{"formula": "ferroelectric TaLiO₃", "sg": "R3c, #161", "case": "under biaxial strain of +2.4% in the (0001) plane", "xc": "DFT (PBEsol)", "remark": "without LO-TO splitting", "highest zone-center phonon [cm-1]": 896}
{"formula": "Ge5C3", "sg": "Pm", "xc": "GFN1-xTB (tight binding)", "remark": "without LO-TO splitting", "highest zone-center phonon [cm-1]": 593}
{"formula": "tetragonal ZrH₂", "xc": "DFT (PBE)", "remark": "without LO-TO splitting", "highest zone-center phonon [cm-1]": 1293}
{"formula": "ordered Ga₀.₈Al₀.₂P", "sg": "I4̄, #82", "xc": "GFN1-xTB (tight binding)", "remark": "without LO-TO splitting", "highest zone-center phonon [cm-1]": 379}
{"formula": "NbHfC₂", "sg": "P4/mmm, #123", "case": "under biaxial strain of +0.8% in the (100) plane", "xc": "DFT (PBE)", "remark": "without LO-TO splitting", "highest zone-center phonon [cm-1]": 593}
{"formula": "GaInSb2", "sg": "P3m1", "xc": "RPBE", "remark": "without LO-TO splitting", "highest zone-center phonon [cm-1]": 190}
{"formula": "ordered MgSe₀.₂₅Te₀.₇₅", "sg": "P4̄m2, #115", "case": "under biaxial strain of +0.75% in the (100) plane", "xc": "MACE-MPA-0 (machine-learned potential)", "remark": "without LO-TO splitting", "highest zone-center phonon [cm-1]": 273}
{"formula": "SnPbBr₆", "sg": "P312, #149", "xc": "r²SCAN+D3(BJ)", "remark": "without LO-TO splitting", "highest zone-center phonon [cm-1]": 203}
{"formula": "InLiO₂", "sg": "I4₁/amd, #141", "case": "under biaxial strain of +1.2% in the (001) plane", "xc": "DFT (PBEsol)", "remark": "without LO-TO splitting", "highest zone-center phonon [cm-1]": 511}
{"formula": "Pd₃Si₂", "sg": "P6̄m2, #187", "xc": "AM05", "remark": "without LO-TO splitting", "highest zone-center phonon [cm-1]": 404}
{"formula": "ordered Hf₀.₅Zr₀.₅O₂", "case": "two-dimensional structure, uniaxial strain of +1% in the sheet plane, transverse to the shortest primitive vector", "xc": "DFT (PBEsol)", "remark": "without LO-TO splitting", "highest zone-center phonon [cm-1]": 636}
{"formula": "IrRu₅", "sg": "R32, #155", "xc": "MACE-MPA-0 (machine-learned potential)", "remark": "without LO-TO splitting", "highest zone-center phonon [cm-1]": 213}